Computed values

RPBE//rev-vdW-DF2 predicts that splitting of Ru(CH3)Cl(CO)3* into co-products RuCl(CO)3* and CH3* on the (0001) face of ruthenium (remark: this method puts whole depositions too far uphill) has a reaction energy with each species adsorbed separately of -0.63 eV.